DFT results

1. InGaZnO₄ (amorphous), In atom (bonded to 5 O; 3.59 Å from the defect) at interstitial H (charge -1; as H on metal; nearest metals Zn at 1.7 Å, Zn at 1.7 Å, Zn at 2.6 Å, Zn at 2.8 Å and Zn at 3.3 Å): HSE06 on r2SCAN geometries (remark: such values missed their lab check, which had only other elements; a learned potential made the glass; usually not the lowest form at this charge; includes a lasting rearrangement of the glass) quadrupole coupling C_Q of ¹¹⁵In 197 MHz